{"compound": "a-SiO2 (4.1 Si-CH3/nm²)", "system": "reaction BuSH → SBu* + H* (by S-H scission, opening one of the surface's Si-O bonds; BuSH = butanethiol), 1.45 nm² periodic slab, gas held at 10 Pa", "method": "transition-state theory on ωB97M-V//r2SCAN+rVV10", "remark": "r2SCAN+rVV10 missed its lab check on sticking probabilities; may include the release of crowding strain; one patch of a glass that a learned potential made; the product can fall back, so it assumes a further step that takes 1 s; the slab may have a lower form", "log10 of the net rate per site in s⁻¹ at 150 °C, for this reaction in the absence of competing ones": -12.7, "log10 of the net rate per site in s⁻¹ at 250 °C, for this reaction in the absence of competing ones": -13.0, "log10 of the net rate per site in s⁻¹ at 350 °C, for this reaction in the absence of competing ones": -13.2, "log10 of the net rate per site in s⁻¹ at 450 °C, for this reaction in the absence of competing ones": -13.3}
{"compound": "bare Ru(0001) surface", "system": "reaction [C4H10O3P]H* + Hf(NEtMe)4 → [C4H10O3P]Hf(NEtMe)3* + HNEtMe (Hf(NEtMe)4 = tetrakis(ethylmethylamido)hafnium) at a full inhibitor layer of butylphosphonic acid (bound by BuPO3H2 → PC4H10O3* + ½ H2; 5.7 per nm²), less one molecule per cell,, 1.57 nm² periodic slab, gas held at 10 Pa", "method": "transition-state theory on rev-vdW-DF2//r2SCAN+rVV10", "remark": "not checked against measurements; a chelated product may be lower; a higher saddle may lie on the way; a product has no bond to the surface, and might desorb; from a constrained structure, not a true saddle; the reference layer relaxed to a lower form; the separated products may be too high; with estimated vibrations", "log10 of the net rate per site in s⁻¹ at 150 °C, for this reaction in the absence of competing ones": -25.3, "log10 of the net rate per site in s⁻¹ at 250 °C, for this reaction in the absence of competing ones": -21.8, "log10 of the net rate per site in s⁻¹ at 350 °C, for this reaction in the absence of competing ones": -19.4}
{"compound": "amorphous HfO2 with 6.7×10¹⁴ OH/cm²", "system": "reaction O-H* + MoO2Cl2 → O-MoO2Cl* + HCl at a full inhibitor layer of ethanol (bound by EtOH + OH* → C2H5O* + H2O; 5.9 per nm²), 1.19 nm² periodic slab, gas held at 10 Pa", "method": "transition-state theory on optB88-vdW//r2SCAN+rVV10", "remark": "not checked against measurements; a surface atom is drawn up, over an unknown barrier; from a constrained structure, not a true saddle; one patch of a glass that a learned potential made; the separated products may be too high; the true top may be higher; with estimated vibrations", "log10 of the net rate per site in s⁻¹ at 250 °C, for this reaction in the absence of competing ones": -4.8, "log10 of the net rate per site in s⁻¹ at 400 °C, for this reaction in the absence of competing ones": -3.9, "log10 of the net rate per site in s⁻¹ at 550 °C, for this reaction in the absence of competing ones": -3.3}
{"compound": "amorphous Al2O3 with 7.2 OH per nm²", "system": "reaction [C6H5O]* + MoO2Cl2 → Cl* + [C6H5O]MoO2Cl at a full inhibitor layer of phenol (bound by phenol + OH* → C6H5O* + H2O; 3.6 per nm²), 1.11 nm² cell, gas at 10 Pa", "method": "transition-state theory on r2SCAN+rVV10", "remark": "not checked against measurements; from a constrained structure, not a true saddle; one patch of a glass that a learned potential made; the products lie above the transition state; the slab has a lower form; with estimated vibrations", "log10 of the net rate per site in s⁻¹ at 250 °C, for this reaction in the absence of competing ones": -2.9, "log10 of the net rate per site in s⁻¹ at 400 °C, for this reaction in the absence of competing ones": -2.5, "log10 of the net rate per site in s⁻¹ at 550 °C, for this reaction in the absence of competing ones": -2.2}
{"compound": "amorphous Si3N4 with 4.3 NH2 and 4.3 NH per nm²", "system": "reaction N-H* + Ru(tmm)(CO)3 → N-Ru(CO)3(tmm·H)* (Ru(tmm)(CO)3 = tricarbonyl(trimethylenemethane)ruthenium) at a full inhibitor layer of pivalic acid (bound by tBuCOOH + NH2* → C5H9O2* + NH3; 3.4 per nm²), less one molecule per cell,, 1.16 nm² cell, gas at 10 Pa", "method": "transition-state theory on r2SCAN+rVV10", "remark": "not checked against measurements; from a constrained structure, not a true saddle; its edge-sharing tetrahedra may be unusually reactive; one patch of a glass that a learned potential made; the product can fall back, so it assumes a further step that takes 1 s; the slab has a lower form; with estimated vibrations", "log10 of the net rate per site in s⁻¹ at 150 °C, for this reaction in the absence of competing ones": -26.7, "log10 of the net rate per site in s⁻¹ at 250 °C, for this reaction in the absence of competing ones": -24.2, "log10 of the net rate per site in s⁻¹ at 350 °C, for this reaction in the absence of competing ones": -22.4}
{"compound": "bare W(110) surface", "system": "reaction Hf(NMe2)4 → C8H23HfN4* + H* (by C-H scission; Hf(NMe2)4 = tetrakis(dimethylamido)hafnium) at a full inhibitor layer of HCOOH (bound by HCOOH → CHO2* + ½ H2; 7.4 per nm²), 1.48 nm² periodic slab, gas held at 10 Pa", "method": "transition-state theory on r2SCAN+rVV10", "remark": "not checked against measurements; assumes that the H is carried off; the inhibitors move aside, over an unknown barrier; with estimated vibrations", "log10 of the net rate per site in s⁻¹ at 150 °C, for this reaction in the absence of competing ones": -5.9, "log10 of the net rate per site in s⁻¹ at 250 °C, for this reaction in the absence of competing ones": -6.1, "log10 of the net rate per site in s⁻¹ at 350 °C, for this reaction in the absence of competing ones": -6.2}